## Lu5Ga3O in Fmmm, neutral Ga vacancy (9-fold site), 36-atom cell
PBEsol results
electronic DOS in a window of about ±0.4 eV centered on the Fermi energy: 0.611 states/eV per atom

## rhombohedral Zn2In3MnS8 in R-3m
PET-OMat-S (machine-learned potential) results
E_form: -0.6 eV per atom

## Ti2Ir2Sn in P4/mbm, neutral Ti vacancy, 30-atom cell
HSE12s results
electronic DOS in a window of about ±0.4 eV centered on the Fermi energy: 0.417 states/eV per atom

## orthorhombic GdLuTi4Ir4 in Cmmm
HSE06 results
theoretical bandgap: 0.0 eV

## monoclinic MnPt2Se6 in C2/m
rVV10 results
atomic volume: 23 Å^3/atom

## cubic In2Ge2O7, arsenic on the oxygen site (As_O) (4-fold site), sublattice concentration 1/28
r2SCAN results
a-axis lattice constant: 9.920 Å
doped-site bond distance d_avg, averaged over the 4 nearest neighbours: 2.427 Å
relative change in volume per atom: 5.674 %

## Ag2Al in C2/c
MGGAC results
electronic DOS in a window of about ±0.2 eV centered on the Fermi energy: 0.296 states/eV per atom

## tetragonal Ba2TaRuO6 in P4/mmm, nitrogen on the oxygen site (N_O) (next to 2 Ta), sublattice concentration 1/24
r²SCAN+rVV10 results
electronic DOS in a window of about ±0.4 eV centered on the Fermi energy: 0.200 states/eV per atom
spin polarization ratio near the Fermi energy: -58.00 %
M_tot per cell: 5 Bohr magnetons
maximum atom-resolved spin moment: 0.804 Bohr magnetons

## hexagonal LaAlGe in P63/mmc, neutral lanthanum vacancy defect (Vac_La) (site 2 of 2), 48-atom supercell, elemental reference states
PET-OMAD-S (machine-learned potential) results
defect formation energy: 2.6 eV

## (100)-oriented tetragonal IrPdGe surface in P4/nmm, 3.8 Å thick film
r2SCAN results
theoretical bandgap: 0.0 eV

## (100)-oriented tetragonal CaWO4 surface in I41/amd, 7.4 Å thick film
PBEsol results
E_vac − E_VBM: 7.6 eV

## monoclinic CoTeBr in C2/m, ultrathin sheet, 3 ML
N12-SX results
theoretical minimum direct band gap: 1.842 eV

## tetragonal ZrS in P4/nmm
r2SCAN results
E_form: -1.7 eV per atom

## (10-10)-oriented trigonal Sr2CaAg3 surface in P-3m1, 4.6 Å thick film
PET-OMAD-S (machine-learned potential) results
surface energy σ: 0.6 J/m²

## tetragonal Ti2CuSn in P4/mmm, neutral titanium antisite on the tin site (Ti_Sn), 32-atom supercell, elemental reference states
r²SCAN+SOC results
defect formation energy: 1.6 eV

## tetragonal Nb4Ir4Ga2BiSb in I-4
MACE-MPA-0+D3(BJ) (machine-learned potential) results
GH: 63.64 GPa
E_VRH: 170.7 GPa
Γ-point frequency of the computational cell's topmost phonon branch: 217.0 cm-1
ΔE_mix vs. I-42d Nb2Ir2GaBi and I-42d Nb2Ir2GaSb: -1.489 meV per atom
Poisson's ratio (Voigt–Reuss–Hill average): 0.341
vL (polycrystal): 4.780 km/s

## monoclinic Ga7AlP7As in Cm, antimony on the phosphorus site (Sb_P) (site 1 of 7), sublattice concentration 1/14
HSE06 results
energy of substitution: 1.1 eV

## (11-20)-oriented rhombohedral AgAl7 surface in R-3m, 5.7 Å thick film
LDA results
remark: doubtful: it includes the strain energy of another functional's geometry
surface energy σ: 1.1 J/m²

## BaYF5 in P4/mmm, neutral Ba vacancy, 28-atom cell
WC results
M_tot per cell: 1.976 Bohr magnetons
maximum atom-resolved spin moment: 0.290 Bohr magnetons

## CrAl3 in I4/mmm, Mo substituting for Cr, 1 in 8
MACE-MPA-0 (machine-learned potential) results
energy of substitution: -0.6 eV

## monoclinic Y5Ru2O12 in C2/m
PBEsol results
maximum atom-resolved spin moment: 1.421 Bohr magnetons

## (010)-oriented monoclinic In3Ga2AsSb4 surface in Cm, 6.7 Å thick film
HSE06 results
E_vac − E_VBM: 5.0 eV

## orthorhombic YMnAlS4 in Imma
HSE12 results
remark: not the ground state
theoretical largest eigenvalue gap in the neighborhood of the Fermi level: 1.388 eV
theoretical E_gap (HOMO-LUMO): 1.388 eV
maximum atom-resolved spin moment: 4.618 Bohr magnetons

## trigonal Ba3MnSb2O6 in P-3, lanthanum on the barium site (La_Ba) (9-fold site), sublattice concentration 1/9
PBEsol results
electronic DOS in a window of about ±0.4 eV centered on the Fermi energy: 0.191 states/eV per atom
spin polarization ratio near the Fermi energy: 26.64 %
M_tot per cell: 13.23 Bohr magnetons
maximum atom-resolved spin moment: 3.779 Bohr magnetons

## orthorhombic Sn2ZnO3 in Pmn21
PBEsol results
E_form: -1.2 eV per atom

## monoclinic Co16Ni2P9 in Cm, intermediate pair
PET-OMat-S (machine-learned potential) results
remark: doubtful
defect–defect interaction energy (negative if attractive): 0.006 eV

## (110)-oriented orthorhombic AgCu6 surface in Immm, 6.3 Å thick film
EAM (force field) results
surface energy σ: 1.4 J/m²

## AgCu8Se6 in R-3, I substituting for Se, 1 in 12
HSE06 results
remark: doubtful: the cells may differ in a second way, such as a distortion that only some of them made, so their differences needn't come from the stated change
energy of substitution: -0.6 eV

## (001)-oriented tetragonal ZrTiGe surface in I4/mmm, 22.3 Å thick film
BEEF-vdW results
vacuum work function: 3.4 eV

## (101)-oriented tetragonal Cs2TeCl4I2 surface in I4/mmm, 18.8 Å thick film
HSE06 results
theoretical minimum direct band gap: 2.643 eV

## (10-10)-oriented trigonal CdCo2F6 surface in P-31m, 13.4 Å thick film
BLYP results
E_vac − E_CBM: 4.8 eV

## monoclinic MnCo2Bi3S6 in C2/m
PBEsol results
bulk modulus B: 89 GPa